First-principles data

| Formula | Symmetry | Case | Theory | Result |
|---|---|---|---|---|
| pyrochlore Gd2Ru2O7 (110) | - | - | RPBE | DFT-RPBE adsorption energy E_ads of H -0.85 eV; energy of adsorption of CH3 (GGA-RPBE) 0.30 eV; RPBE-calculated ΔE_ads(H) − ΔE_ads(CH3) -1.14 eV |
| Fe1 Ge1 Mn1 (11-20) | P-3m1, No. 164 | slab: large | RPBE | DFT-RPBE adsorption energy E_ads of H -0.521 eV |